gas-phase dissociative electron attachment e⁻ + GaH3(NMe3) → GaH2(NMe3)⁻ + H / B2GP-PLYP-D3(BJ)//ωB97X-D3(BJ) (remark: not checked against measurements) / thermochemical threshold energy at 0 K: 3.11 eV
gas-phase dissociative ionization e⁻ + MnMe(CO) → Mn(CO)⁺ + CH3 + 2 e⁻ / PBE0-D3(BJ)//ωB97X-D3(BJ) (remark: not checked against measurements; a structure keeps a stray imaginary mode) / thermochemical threshold energy at 0 K: 9.05 eV
gas-phase ion-pair formation e⁻ + MoCp(OH) → Mo(OH)⁺ + Cp⁻ + e⁻ / PBE0-D3(BJ)//ωB97X-D3(BJ) (remark: not checked against measurements) / thermochemical threshold energy at 0 K: 9.80 eV
gas-phase dissociative electron attachment e⁻ + SiMe2(OMe) → SiMe2 + OCH3⁻ / B2GP-PLYP-D3(BJ)//ωB97X-D3(BJ) (remark: not checked against measurements) / thermochemical threshold energy at 0 K: 2.33 eV
the gas-phase dissociative electron attachment e⁻ + SnCl4(SMe2) → SnCl4⁻ + Me2S / r²SCAN-D4//ωB97X-D3(BJ) (remark: not checked against measurements) / thermochemical threshold energy at 0 K: -2.03 eV
gas-phase dissociative ionization e⁻ + AlCl3(NMe3) → AlCl3⁺ + NMe3 + 2 e⁻ / r²SCAN-D4//ωB97X-D3(BJ) (remark: not checked against measurements) / thermochemical threshold energy at 0 K: 12.97 eV
dissociative attachment (e + As(NH2) → NH2⁻ + As, gas phase) / ωB97M-V//ωB97X-D3(BJ) (remark: not checked against measurements; a ground state's spin is unsure) / thermochemical threshold energy at 0 K: 1.97 eV
gas-phase DEA channel ScO(OH) + e⁻ → ScO + OH⁻ / B2GP-PLYP-D3(BJ)//ωB97X-D3(BJ) (remark: not checked against measurements) / thermochemical threshold energy at 0 K: 2.94 eV
dissociative attachment process e + RuOCl → O⁻ + RuCl in the gas phase / r²SCAN-D4//ωB97X-D3(BJ) (remark: not checked against measurements; a ground state's spin is unsure) / thermochemical threshold energy at 0 K: 3.71 eV
gas-phase dissociative ionization e⁻ + MgCl(OtBu) → MgCl + OtBu⁺ (rearranged) + 2 e⁻ / PBE0-D3(BJ)//ωB97X-D3(BJ) (remark: not checked against measurements) / thermochemical threshold energy at 0 K: 9.76 eV
gas-phase ion-pair formation e⁻ + CrMe → Cr⁺ + CH3⁻ + e⁻ / B2GP-PLYP-D3(BJ)//ωB97X-D3(BJ) (remark: not checked against measurements) / thermochemical threshold energy at 0 K: 8.70 eV
gas-phase dissociative ionization e⁻ + BCl2(Me-amd) → BCl2 + Me-amd⁺ (rearranged) + 2 e⁻, Me-amd: N,N'-dimethylacetamidinato / ωB97M-V//ωB97X-D3(BJ) (remark: not checked against measurements) / thermochemical threshold energy at 0 K: 13.59 eV